Calculated properties

At the HSE03 level, the (10-10) surface of wurtzite AlAs in P63mc (6.9 Å film) shows an IP of 5.74 eV. Experimentally, AlAs (F-43m) has an ionisation energy of 6 eV.
At the r²SCAN level, a neutral sulfur-on-selenium antisite defect in Pb₄SSeTe₂ in Pmm2 (32-atom cell) shows an average outward displacement of the defect's nearest neighbors of -0.050 Å and a max. displacement of host atoms of 0.069 Å.
According to LDA, the (112̄0) facet of Al₂Ga₂N₃P in P3m1 (8.3 Å film) has a conduction band minimum below the vacuum level of 4.15 eV.
According to SevenNet-l3i5 (machine-learned potential), a neutral aluminum-on-gallium antisite defect (site 1 of 2) in Al₃Ga₂As₅ in P1 (30-atom cell, from the pure elements) has an energy of formation of -0.31 eV.